First-principles data

Crystal  Functional  Remark  Schottky barrier to the conduction band [eV]  Schottky barrier to the valence band [eV]
Fm-3m Au(111) on P-3m1 SrMg2As2(10-11), fit 3  r2SCAN+rVV10 with HSE06 band edges  this method failed a lab check: a barrier's change between two metals on one substrate  0.953  0.906